Si dangling bond back-bonded to three Si atoms near the Al₂O₃/Si(001) interface, 0.5 Å into the Si from interface 2, the lower (001) face of Si against Al2O3, total charge 0, reaction: Si• + H2O → Si-OH + H | HISS (remark: one path at one site in one model; the released atom ends up bonded, not free; an end point may not be fully relaxed; the path dips below its start; not checked against measurements) | relative energy of the initial state (zero: separated neutral dangling bond and H₂O gas molecule) 0.03 eV
threefold-coordinated Si with two C and one N neighbours and an unpaired dangling bond, near the nitrided SiO2/4H-SiC(11-20) interface, 0.6 Å into the 4H-SiC from interface 2, total charge 0, reaction: Si• + H2O → Si-OH + H | HISS (remark: one path at one site in one model; the bonds that change differ from those named; an end point may not be fully relaxed; the path dips below its start; the reactants have a lower arrangement; not checked against measurements) | relative energy of the initial state (zero: separated neutral dangling bond and H₂O gas molecule) -0.03 eV
near-interfacial As-centered dangling bond (back-bond atoms: 2 Ga) in Al₂O₃-covered, As-terminated GaAs(001), 0.7 Å into the GaAs from interface 1, the upper As-terminated (001) face of GaAs against Al2O3, total charge 0, reaction: among the atoms of As• + H2O, a step that breaks O-H and forms As-H and Al-O | RPBE (remark: one path at one site in one model; the reactants have a lower arrangement; not checked against measurements) | relative energy of the initial state (zero: separated neutral dangling bond and H₂O gas molecule) 0.16 eV
a Si dangling bond (backed by two Si and one O) near the interface of HfO2/SiO2 on Si(001), 0.5 Å into the Si from interface 4, the lower (001) face of Si against SiO2, total charge 0, reaction: Si• + H2O → Si-OH + H | RPBE (remark: one path at one site in one model; the released atom ends up bonded, not free; not checked against measurements) | relative energy of the initial state (zero: separated neutral dangling bond and H₂O gas molecule) -0.66 eV | energy at the top of the minimum-energy path relative to the unreacted neutral dangling bond and isolated H₂O 0.57 eV | relative energy of the final state (zero: separated neutral dangling bond and H₂O gas molecule) -0.74 eV